DFT results

CrMo<sub>8</sub>W<sub>2</sub> (C2/m, no. 12) by DFT-PBEsol => density of states within about 0.4 eV of the Fermi energy 0.661 states/eV per atom, modulus of rigidity (Hill average) 127.2 GPa, modulus of elasticity (Hill average) 332.1 GPa, isotropic Poisson ratio (VRH) 0.306, longitudinal sound velocity v<sub>l</sub> (polycrystalline) 6.183 km/s, transverse acoustic velocity v<sub>T</sub> in polycrystalline form 3.269 km/s
Ru<sub>4</sub>VSc<sub>3</sub> (R-3m, no. 166) by DFT-HSE06 => density of states within about 0.4 eV of the Fermi energy 0.410 states/eV per atom
Ca2RhPdSn4 (Amm2), Ag substituting for Rh, 1 in 4 by DFT-HSE06 => density of states within about 0.4 eV of the Fermi energy 0.308 states/eV per atom
yttrium hexaboride (YB<sub>6</sub>) (Pm-3m, no. 221), F<sub>B</sub> center, 1 in 24 by HISS => density of states within about 0.4 eV of the Fermi energy 0.099 states/eV per atom
SnZrSSe<sub>3</sub> (Pmn2<sub>1</sub>, no. 31) by DFT (LDA) => density of states within about 0.4 eV of the Fermi energy 0.278 states/eV per atom
TiNiSb (F-43m) by r2SCAN+SOC => density of states within about 0.4 eV of the Fermi energy 1.140 states/eV per atom
GaW<sub>2</sub>Si<sub>3</sub> (P4mm, no. 99), neutral V<sub>W</sub> center (next to 1 Ga and 9 Si), 24-atom cell by v2-sregTM => density of states within about 0.4 eV of the Fermi energy 0.321 states/eV per atom
Al<sub>3</sub>Au<sub>2</sub>IrHf<sub>3</sub> (P31m, no. 157) by DFT-r2SCAN => density of states within about 0.4 eV of the Fermi energy 0.464 states/eV per atom
Fe3Al (Fm-3m), Pt substituting for Fe (next to 4 Al and 4 Fe), 4.17% Pt by DFT-r2SCAN => density of states within about 0.4 eV of the Fermi energy 0.688 states/eV per atom, spin polarization around the Fermi energy -50.11 %, net spin magnetization integrated over the cell 57.17 Bohr magnetons, maximum spin magnetic moment on a single atom 2.770 Bohr magnetons
Cu<sub>3</sub>Sr<sub>2</sub>O<sub>5</sub> (Cmmm, no. 65), Lu<sub>Sr</sub> center, 1 in 8 by BLYP => density of states within about 0.4 eV of the Fermi energy 0.257 states/eV per atom
uranium dodecaboride (UB<sub>12</sub>) (Fm-3m, no. 225) by DFT-PBEsol => density of states within about 0.4 eV of the Fermi energy 0.334 states/eV per atom
MoW<sub>2</sub>TaP<sub>4</sub> (P-6m2, no. 187), Cl<sub>P</sub> center (next to 3 Ta and 3 W), 1 in 16 by r2SCAN+SOC => density of states within about 0.4 eV of the Fermi energy 0.436 states/eV per atom
Ru<sub>2</sub>BaGe<sub>2</sub> (Fddd, no. 70), neutral Ru<sub>i</sub> center, 30-atom cell by HISS => density of states within about 0.4 eV of the Fermi energy 0.258 states/eV per atom
Mn5Si3-type Zr5Si3 (P63/mcm), Ca substituting for Zr (15-fold site), 1 in 20 by optB88-vdW => density of states within about 0.4 eV of the Fermi energy 0.534 states/eV per atom
Rh<sub>2</sub>ScSi<sub>2</sub> (I4/mmm, no. 139), Pt<sub>Rh</sub> center, 1 in 10 by TM => density of states within about 0.4 eV of the Fermi energy 0.435 states/eV per atom
Ni<sub>2</sub>Pt<sub>7</sub> (P-31m, no. 162) by DFT-r2SCAN => density of states within about 0.4 eV of the Fermi energy 0.904 states/eV per atom, spin polarization around the Fermi energy -28.24 %, maximum spin magnetic moment on a single atom 1.236 Bohr magnetons
NbVMo2 (Fm-3m) by MS1 => density of states within about 0.4 eV of the Fermi energy 0.707 states/eV per atom
Nb<sub>3</sub>Ca<sub>2</sub>O<sub>8</sub> (C2/m, no. 12), Ta<sub>Nb</sub> center (site 2 of 2), 1 in 6 by DFT-r2SCAN (remark: doubtful: the average over energy may be far from the value at the Fermi level itself, and can even change the other way) => density of states within about 0.4 eV of the Fermi energy 0.165 states/eV per atom
Al<sub>2</sub>PtRh (P4/mmm, no. 123) by DFT-r2SCAN => density of states within about 0.4 eV of the Fermi energy 0.284 states/eV per atom, modulus of rigidity (Hill average) 97.70 GPa, modulus of elasticity (Hill average) 254.2 GPa, isotropic Poisson ratio (VRH) 0.301, longitudinal sound velocity v<sub>l</sub> (polycrystalline) 5.692 km/s, transverse acoustic velocity v<sub>T</sub> in polycrystalline form 3.037 km/s
Al<sub>2</sub>AuPt (P2<sub>1</sub>/c, no. 14) by DFT (LDA) => density of states within about 0.4 eV of the Fermi energy 0.237 states/eV per atom
RhMg<sub>2</sub>Ca (Pnma, no. 62) by DFT-PBEsol => density of states within about 0.4 eV of the Fermi energy 0.504 states/eV per atom, modulus of rigidity (Hill average) 24.95 GPa, modulus of elasticity (Hill average) 65.33 GPa, isotropic Poisson ratio (VRH) 0.309, longitudinal sound velocity v<sub>l</sub> (polycrystalline) 4.930 km/s, transverse acoustic velocity v<sub>T</sub> in polycrystalline form 2.590 km/s
Cu<sub>2</sub>Ag<sub>7</sub> (R-3, no. 148), Cd<sub>Cu</sub> center, 1 in 8 by DFT-r2SCAN (remark: doubtful) => density of states within about 0.4 eV of the Fermi energy 0.235 states/eV per atom
PdIrMg<sub>4</sub>Ge<sub>2</sub> (P-6m2, no. 187), neutral V<sub>Ge</sub> center (next to 3 Ir), 32-atom cell by DFT-HSE06 => density of states within about 0.4 eV of the Fermi energy 0.256 states/eV per atom
Pt4SSe6Te (P1), N substituting for S, 1 in 4 by r2SCAN+rVV10 => density of states within about 0.4 eV of the Fermi energy 0.212 states/eV per atom
Pd5AuIn4 (P4/mmm), Cu substituting for Au, 1 in 4 by GAM => density of states within about 0.4 eV of the Fermi energy 0.326 states/eV per atom
Pt3Ag5 (P4/mmm) by DFT-r2SCAN => density of states within about 0.4 eV of the Fermi energy 0.695 states/eV per atom
Hf2Ge (I4/mcm), Na substituting for Hf, 1 in 16 by DFT-PBEsol => density of states within about 0.4 eV of the Fermi energy 0.609 states/eV per atom
Co<sub>2</sub>FeGe<sub>2</sub> (Pmma, no. 51), Rh<sub>Co</sub> center (11-fold site), 1 in 12 by DFT-PBEsol (remark: doubtful: it relaxed to a cell whose proportions differ from the given one's by over 8%) => density of states within about 0.4 eV of the Fermi energy 0.850 states/eV per atom, spin polarization around the Fermi energy -28.21 %, net spin magnetization integrated over the cell 14.71 Bohr magnetons, maximum spin magnetic moment on a single atom 2.291 Bohr magnetons
AlTa<sub>5</sub>Si<sub>2</sub> (I4/mcm, no. 140) by r2SCAN+rVV10 => density of states within about 0.4 eV of the Fermi energy 0.257 states/eV per atom
Ca2IrRhGe4 (Amm2), Zn substituting for Ge (next to 1 Ge, 2 Ir and 1 Rh), 1 in 16 by DFT-HSE06 => density of states within about 0.4 eV of the Fermi energy 0.316 states/eV per atom
rutile ruthenium(IV) oxide by DFT-PBEsol => density of states within about 0.4 eV of the Fermi energy 0.684 states/eV per atom
PtRhScMg (F-43m, no. 216), neutral Sc<sub>Rh</sub> center, 32-atom cell by DFT-HSE06 => density of states within about 0.4 eV of the Fermi energy 0.289 states/eV per atom